DFT results

corundum (aluminium oxide), substitutional vanadium on the aluminum site, charge -1, spin 3/2, about C3 symmetry, nucleus: Al with 6 O at 1.86 to 1.99 Å, 3.51 Å from the atom with the most spin, mean of 3 alike by HSE06 → ²⁷Al C_Q -5.26 MHz, asymmetry parameter of the electric-field-gradient (EFG) tensor 0.33, Voronoi spin population of the atom 0.003 electrons, net s-electron spin within the atom's projector augmented-wave sphere 0.001 electrons, PAW-sphere p spin population of the atom 0.001 electrons, N_d↑ − N_d↓ in the atom's PAW sphere 0.001 electrons
aluminium nitride (AlN), substitutional sulfur on the nitrogen site, charge 0, spin 1/2, about Cs symmetry, nucleus: Al with 4 N at 1.90 to 1.93 Å, 2.66 Å from the atom with the most spin, mean of 2 alike by PBEsol on HSE06 geometries → ²⁷Al C_Q 1.82 MHz, Voronoi spin population of the atom 0.094 electrons